O-site N near the a-SiO₂/a-InGaZnO₄ interface, interface 1, depth 1.3 Å into a-InGaZnO₄, CN(Ga) = 1, CN(In) = 2 by HSE06 (remark: one site in one model; a metastable level; the glass itself may hold the carrier; includes a wider rearrangement of the stack; a lower state of another sort isn't counted; not converged with the cell's size; an unsure charge correction; this method missed its lab check; includes rebonding) -> vertical defect level above the valence band edge of amorphous InGaZnO₄, charge state +4 to +5 -0.09 eV, structural relaxation energy after vertical charging, q = +4 to q = +5 2.09 eV, ΔQ between the relaxed geometries of charge states +5 and +4 8.8 amu^½ Å